{"compound": "Ba₂CuSe₃", "space_group": "P2₁/c", "method": "hybrid DFT (HSE06)", "formation enthalpy [eV/atom]": -1.6}
{"compound": "KSr3AlTiRu2O12", "space_group": "Fd-3m", "method": "DFT (r2SCAN)", "formation enthalpy [eV/atom]": -2.5}
{"compound": "La₄SbO₄I", "space_group": "P2/m", "method": "r²SCAN+D4", "formation enthalpy [eV/atom]": -3.0}
{"compound": "SrFe₄O₇", "space_group": "P6₃/m", "method": "r²SCAN+U", "formation enthalpy [eV/atom]": -2.0}
{"compound": "Cu5C2S", "space_group": "P3", "method": "DFT (r2SCAN)", "formation enthalpy [eV/atom]": 0.0}
{"compound": "GeSeS₃", "space_group": "Cmcm", "method": "r²SCAN+rVV10", "formation enthalpy [eV/atom]": -0.2}
{"compound": "SrCe₅Ni₃", "space_group": "P4/mmm", "method": "DFT (r2SCAN)", "formation enthalpy [eV/atom]": 0.0}
{"compound": "tetragonal HfO₂", "method": "DFT (r2SCAN)", "formation enthalpy [eV/atom]": -3.8, "measured": "HfO2 (phase not stated): formation enthalpy = -3.845 eV/atom (298 K)"}
{"compound": "TaFe₂Rh", "space_group": "P4/mmm", "method": "DFT (r2SCAN)", "formation enthalpy [eV/atom]": -0.2}
{"compound": "SiONH", "space_group": "P6̄2c", "method": "r²SCAN+rVV10", "formation enthalpy [eV/atom]": -1.6}
{"compound": "Ti₇Ge", "space_group": "P6̄m2", "method": "DFT (r2SCAN)", "formation enthalpy [eV/atom]": -0.2}
{"compound": "W₂RuSi₃", "space_group": "Pnma", "method": "DFT (r2SCAN)", "formation enthalpy [eV/atom]": -0.2}
{"compound": "CaBiFeO₄", "space_group": "P2₁2₁2₁", "method": "r²SCAN+U", "formation enthalpy [eV/atom]": -2.0}
{"compound": "CoThCl₆", "space_group": "Pnna", "method": "r²SCAN+U+rVV10", "formation enthalpy [eV/atom]": -1.9}
{"compound": "CoMo₃Te₄", "space_group": "P1̄", "method": "r²SCAN+rVV10", "formation enthalpy [eV/atom]": -0.2}
{"compound": "La2ScNiPt2C4", "space_group": "Pm", "method": "DFT (r2SCAN)", "formation enthalpy [eV/atom]": -0.6}